Task: estimate the HSE06 result for Tl₂ZnGeTe₄ (I-42m).
Answer: calculated least direct gap 0.72 eV

Q: What does rev-vdW-DF2 give for ZrBr2 (R3m)?
A: The net magnetic moment is 0.00 μB/atom.

Task: estimate the isotropic Eliashberg theory in PBEsol result for TiRe (Pm-3m).
Answer: superconducting temperature by isotropic Eliashberg theory 0.0 K

Task: estimate the r2SCAN with independent particles and HSE06's gap, at 589 nm result for Sb₄O₅ (P3m1).
Answer: birefringence at 589 nm, if that lies below the direct gap 0.003 and refractive index at 589 nm, if that lies below the direct gap 2.29

Q: What does r²SCAN give for NiF₃ (R-3)?
A: The net magnetic moment is 0.25 μB/atom.

Q: What does HSE06 give for RaPdO₂ (Cmcm)?
A: The calculated band gap is 3.37 eV.

Task: estimate the HSE06+D3 result for ZnH(BF₄) (C2/c).
Answer: formation energy -2.22 eV/atom

Task: estimate the r²SCAN result for LiNi₂Al₄ (R-3m).
Answer: phonon-limited resistivity at 300 K 6.0 μΩ cm

Task: estimate the r2SCAN+rVV10 result for NbReO₆ (C2).
Answer: net magnetic moment 0.00 μB/atom

Q: What does HSE06 give for LiBa₂CuH₆ (P4/mmm)?
A: The net magnetic moment is 0.00 μB/atom.

Task: estimate the r2SCAN, from the optical spectrum result for Ag₂Ta₃TeS₆ (Amm2).
Answer: plasma energy of the free electrons 2.17 eV

Task: estimate the HSE06 result for PdSeBr₂ (P-1).
Answer: calculated band gap 1.82 eV

Q: What does r2SCAN+rVV10 give for K₂Ag₃BH₄ (R3)?
A: The least plasma energy over polarisations is 0.47 eV, the share of sunlight that a flat surface absorbs is 37 %, the plasmonic quality −ε1/ε2 at 633 nm is 4.33, the reflectance at 633 nm is 68 %, the transmittance of daylight through a film 10 nm thick is 90 % and the contrast of the reflectance between polarisations at 633 nm is 77 points.

Task: estimate the HSE06 result for LiPb₃BiO₅ (Cm).
Answer: calculated band gap 3.08 eV

Task: estimate the r²SCAN result for BaCd2P2 (P-3m1).
Answer: density 5.47 g/cm³, energy above competing phases -85 meV/atom and cohesive energy 2.95 eV/atom

Task: estimate the r²SCAN result for Ba₂GaAlH₉F (R3).
Answer: density 3.70 g/cm³ and cohesive energy 3.04 eV/atom

Q: What does r2SCAN, for the best-conducting or the mean polarisation give for BiThN (P4/nmm) (wavelength: 1064, thickness: 10)?
A: The energy of the lowest plasmon for the best-conducting or the mean polarisation is 14.13 eV.

Task: estimate the r2SCAN+rVV10 result for Ge7SiAs8Se8 (Fdd2) (remark: without LO-TO splitting).
Answer: highest zone-center phonon frequency 436 cm-1

Task: estimate the HSE06 result for N2S3O (Cc).
Answer: calculated least direct gap 3.17 eV

Q: What does r2SCAN+rVV10 give for Ge₂Cl₃F (Cm)?
A: The formation energy is -1.20 eV/atom.

Task: estimate the r2SCAN+rVV10 result for BaPdTlBi (Cmcm).
Answer: formation energy -0.64 eV/atom

Q: What does r²SCAN give for Cs₃Nb(O₂)₄ (I-42m)?
A: The net magnetic moment is 0.00 μB/atom.

Task: estimate the r2SCAN+D4 result for BiSbI₂ (C2/m).
Answer: formation energy -0.32 eV/atom

Q: What does r2SCAN with independent particles and r2SCAN's gap give for Na₃TlF₆ (R3) (gap: own, wavelength: 589, thickness: 500)?
A: The electronic permittivity by independent particles is 2.22.